With HSE06, we obtain for a Ca-for-Hf substitution next to a N-for-O substitution in monoclinic hafnium oxide (most favourable atomic arrangement for each defect charge) (remark: its two charges lie on unlike sites or axes; not checked against measurements) a double donor level (+2/+1) above E_v of 1.73 eV, a shift per unit pressure of the (+2/+1) defect level measured from the valence band edge, E_T − E_V of 2 meV/GPa and a linear pressure coefficient of E_CBM − ε(+2/+1) of -1 meV/GPa.

With G₀W₀@r2SCAN + r2SCAN relaxation energies, we obtain for a Pt-for-Al substitution in Al7BN8 (space group Cm) (ordered alloy, Wyckoff position 4b, coordinated by 4 N at an average distance of 1.90 Å) (remark: spin-orbit coupling matters here, and is left out; less sure for a partly filled d or f shell; the host's gap may be too narrow; not converged with the cell's size; not checked against measurements) a double donor level (+2/+1) above E_v of 0.77 eV, a donor level (+1/0) above E_v of 2.32 eV, an acceptor level (0/-1) above E_v of 2.91 eV and a double acceptor level (-1/-2) above E_v of 3.71 eV.

Calculations on a Ni interstitial in cubic yttrium oxide with r2SCAN with HSE06 band edges (remark: a lower state may be missing; less sure for a partly filled d or f shell; the carriers may be the host's own; a charge may not be stable; the host's gap may be too narrow) yield a triple donor level (+3/+2) above E_v of 0.61 eV, a triple donor level (+3/+2) below E_c of 5.04 eV, an acceptor level (0/-1) above E_v of 5.25 eV and an acceptor level (0/-1) below E_c of 0.41 eV.

Calculations on interstitial Ar in GaAl7N8 (space group Cm) (an ordered alloy) with HSE06 (remark: the carriers may be the host's own; a lower state may be missing; the guest may have taken a host atom's site; the host's gap may be too narrow; this method missed its lab check) yield a triple donor level (+3/+2) above E_v of 0.90 eV and a triple donor level (+3/+2) below E_c of 4.33 eV.

Calculations on a Zr-for-Mg substitution in normal spinel magnesium aluminate with r2SCAN with HSE06 band edges (remark: less sure for a partly filled d or f shell; the host's gap may be too narrow) yield a double donor level (+2/+1) above E_v of 5.35 eV, a double donor level (+2/+1) below E_c of 1.83 eV, a donor level (+1/0) above E_v of 6.53 eV and a donor level (+1/0) below E_c of 0.65 eV.

Calculations on a single vacancy next to a H interstitial in C (carbon) (space group Fd-3m) (total magnetic moment 2 μB for q = -1 and 1 μB for q = -2) with r²SCAN (remark: this method missed its lab check) yield a double acceptor level (-1/-2) above E_v of 3.88 eV and a double acceptor level (-1/-2) below E_c of 0.48 eV.

Calculations on an In-for-Zn substitution next to a Zn vacancy in zincite (zinc oxide) (total magnetic moment 1 μB for q = 0 and 0 μB for q = -1) with HISS (remark: this method missed its lab check) yield an acceptor level (0/-1) above E_v of 1.34 eV and an acceptor level (0/-1) below E_c of 2.12 eV.

Calculations on a C interstitial in trigonal yttrium oxyfluoride with HSE06 (remark: a lower state may be missing; the host's gap may be too narrow; this method missed its lab check) yield a double acceptor level (-1/-2) above E_v of 4.36 eV and a double acceptor level (-1/-2) below E_c of 2.28 eV.

Calculations on a Li-for-Ga substitution next to a Sc-for-Ga substitution in wurtzite gallium nitride (space group P63mc) (total magnetic moment 1 μB for q = -1 and 0 μB for q = -2) with HSE06 yield a double acceptor level (-1/-2) above E_v of 1.13 eV and a double acceptor level (-1/-2) below E_c of 2.08 eV.

Calculations on a vanadium-for-C substitution in Si2CN4 (silicon carbodiimide nitride) (space group Aea2) with G₀W₀@r2SCAN + r2SCAN relaxation energies (remark: not converged with the cell's size; less sure for a partly filled d or f shell; a charge may not be stable; the carriers may be the host's own; the host's gap may be too narrow; not checked against measurements) yield a double donor level (+2/+1) above E_v of 0.04 eV.

With DD-RSH-CAM, we obtain for a C-for-S substitution in stibnite (antimony trisulfide) (Wyckoff position 4c, coordinated by 3 Sb at an average distance of 2.72 Å) (remark: an unsure finite-size correction) a transition level (+6/+2) above E_v of 0.70 eV and a transition level (+6/+2) below E_c of 1.12 eV.

With PBEsol on r2SCAN geometries, we obtain for interstitial Ag in amorphous Ta2O5 (mean over the most stable site of each cell) (remark: not checked against measurements; a learned potential made the glass; charge or spin leaves the guest in some cells; a charge between them is left out, as it didn't stay on the guest) a transition level (+1/-1) above E_v of 3.04 eV.

With r2SCAN with HSE06 band edges, we obtain for Cr on Zr's site in HfZrO4 (space group Cmmm) (remark: less sure for a partly filled d or f shell; the host's gap may be too narrow; this method missed its lab check) a double donor level (+2/+1) above E_v of 0.82 eV, a double donor level (+2/+1) below E_c of 4.48 eV, a donor level (+1/0) above E_v of 1.12 eV, a donor level (+1/0) below E_c of 4.17 eV, an acceptor level (0/-1) above E_v of 1.66 eV and an acceptor level (0/-1) below E_c of 3.64 eV.

Calculations on an adjacent Fe-on-Mo and O-on-S substitution pair in suspended monolayer 2H-MoS2 with dielectric-dependent range-separated hybrid r2SCAN (remark: such values missed their lab check) yield a donor level (+1/0) above E_v of 0.72 eV, a donor level (+1/0) below E_c of 2.03 eV, a charge-state transition energy E(+1/0) on the absolute vacuum scale of -5.93 eV, an acceptor level (0/-1) above E_v of 1.65 eV, an acceptor level (0/-1) below E_c of 1.10 eV and a charge-state transition energy E(0/-1) on the absolute vacuum scale of -5.01 eV.

Calculations on Ni on Zr's site in monoclinic ZrO2 (space group P21/c) (net spin 2 μB at charge -2 and 1 μB at charge -3) with HSE06 yield a triple acceptor level (-2/-3) above E_v of 5.13 eV and a triple acceptor level (-2/-3) below E_c of 0.16 eV.

With HSE06, we obtain for interstitial F in InAl3As4 (space group P-43m) (an ordered alloy) (remark: a lower state may be missing; this method missed its lab check) a transition level (+1/-1) above E_v of 0.30 eV and a transition level (+1/-1) below E_c of 1.85 eV.